r2SCAN meta-GGA predicts that an orthorhombic Zr3BeO(0 1 0) slab in Cmcm has a surface energy of 1.61 J/m². r2SCAN meta-GGA predicts that the (111) surface of Nb3Sb in Pm-3n has a surface energy of 2.16 J/m². r2SCAN meta-GGA predicts that an orthorhombic NbPdGe(2 1 0) slab in Pnma has a surface energy of 1.62 J/m². r2SCAN+rVV10 gives an orthorhombic thorium digermanide(1 0 0) slab in Cmmm a surface energy of 1.31 J/m². r2SCAN meta-GGA predicts that a hexagonal HfMoNi6(30-31) slab in P-6m2 (nonmagnetic calculation) has a surface energy of 2.53 J/m². r2SCAN meta-GGA gives a tetragonal GaBF4(0 0 1) slab in I-42m a surface energy of 0.08 J/m². r2SCAN meta-GGA predicts that a cubic aluminium nitride(1 1 0) slab in F-43m has a surface energy of 2.52 J/m². r2SCAN meta-GGA predicts that a hexagonal Pr2Co2I(0001) slab in P6_3/mmc has a surface energy of 0.38 J/m². DFT (PBEsol) gives an orthorhombic yttrium monoaluminate(1 2 0) slab in Pnma a surface energy of 1.76 J/m². r2SCAN meta-GGA predicts that an orthorhombic Au12ZnIn3(0 3 1) slab in Pmm2 has a surface energy of 0.65 J/m². r2SCAN+rVV10 predicts that a wurtzite-stannite Ag2HgSnSe4(1 2 0) slab (remark: perhaps lowered by a distortion) has a surface energy of 0.29 J/m². r2SCAN meta-GGA gives a tetragonal MgAl2SiN4(1 0 2) slab in I-42m a surface energy of 2.41 J/m². r2SCAN meta-GGA predicts that a tetragonal Hf2ReB2(1 1 1) slab in P4/mbm has a surface energy of 3.37 J/m². r2SCAN meta-GGA predicts that the (021) surface of Rh3Te2 in Cmcm has a surface energy of 0.89 J/m². r2SCAN meta-GGA predicts that the (011) surface of Tc3Fe13 in Amm2 has a surface energy of 2.68 J/m². DFT-LDA predicts that the (131) surface of Ti3AlN in Cmcm has a surface energy of 2.57 J/m². r2SCAN+U gives an orthorhombic Gd3CuO6(2 2 1) slab in Cmc2_1 a surface energy of 0.97 J/m². r2SCAN+rVV10 gives a monoclinic HgBiSb(0 0 1) slab in C2/m a surface energy of 0.34 J/m². r2SCAN meta-GGA predicts that an orthorhombic Mn2CoAl2B2(1 3 1) slab in Cmmm has a surface energy of 2.32 J/m². r2SCAN+rVV10 gives a tetragonal CuAlSnS4(0 0 1) slab in P4_122 a surface energy of 0.68 J/m². r2SCAN meta-GGA predicts that the (110) surface of AuCu3-type YTl3 in Pm-3m has a surface energy of 0.67 J/m². r2SCAN meta-GGA predicts that a triclinic Fe3Al2Si3(1 0 -2) slab in P-1 (nonmagnetic calculation) has a surface energy of 2.10 J/m². r2SCAN meta-GGA predicts that a M-yttrium orthotantalate(0 1 0) slab in C2/c has a surface energy of 0.80 J/m². r2SCAN meta-GGA gives the (0001) surface of La8Ti8NbSb7O48 in P312 a surface energy of 1.22 J/m².